First-principles data

formula, space group, method, result
TaTiC2, P4/mmm, r2SCAN+D3(BJ)-ATM, "electronic DOS in a window of about ±0.2 eV centered on the Fermi energy 0.280 states/eV per atom; Fermi-surface average of vF 7.296 10⁵ m/s; unscreened plasma energy averaged over polarisation directions 6.422 eV; ħω_p,ab 6.421 eV; Drude plasma energy ħω_p along the c axis 6.422 eV; orientation-averaged ρλ product 9.472 10⁻¹⁶ Ω m²"
Au2GeSSe2, Cmc21, GGA-PBEsol, mh* (harmonic average over directions) 0.771 m₀